DFT results

Compound	Theory	Shortest H–Mo bond length between adsorbate and surface [angstrom]
atomic H adsorbed on Mo/Si-terminated tetragonal MoSi2(110)	rev-vdW-DF2	1.76